DFT results

According to HSE06 on r2SCAN+rVV10 geometries, a freestanding (100)-oriented HfO2 thin film 6 cation layers thick, cut from the ferroelectric orthorhombic Pca2_1 phase (polar axis c, with 2 H2O taken up on each face per 25 Å² cell) (remark: this method missed its lab check; sensitive to the arrangement of H; the k-mesh can miss a band edge) has an ionisation energy (from the bulk band edge, mean of both faces) of 6.96 eV.